zinc-blende CdS (F-43m), Sn on Cd's site
functional: DD-RSH-CAM
d_min(Sn–S), q = +2: 2.42 angstrom
displacement of Sn from the lattice site in charge state +2: 0.01 angstrom
d_min(Sn–S), q = +1: 2.55 angstrom
displacement of Sn from the lattice site in charge state +1: 0.06 angstrom

galena (PbS) (Fm-3m), Sn atom occupying a Pb lattice site
functional: HSE06
d_min(Sn–S), q = +2: 2.58 angstrom
displacement of Sn from the lattice site in charge state +2: 0.00 angstrom